Computed values

Compound; Space group; Functional; Result
K2ScSbTe4; P2/m; r2SCAN meta-GGA; calculated VBM–CBM gap 1.41 eV
SrZn₂PbTeSe₃; Pm; PET-OMAD-S (machine-learned potential); lowest zone-centre optic mode frequency (negative when imaginary) 40.04 cm^-1